## 4H-SiC (P63mc, #186), vacancy on the Si sublattice, 4H phase, silicon k position, net charge +2 on the defect
r2SCAN + T-matrix results
remark: not checked against measurements; the defect's scattering is probably a little low; a charged defect's resonance can depend on the cell's size; the change in the bonds probably reaches beyond the atoms calculated; rough, as its electronic state depends on the k-points; a lower structure may have been missed; this charge state may not be the stable one; sensitive to a small gap between the defect's levels
lowest frequency of resonant phonon scattering, identified from phase shifts, sharp or broad: 11 THz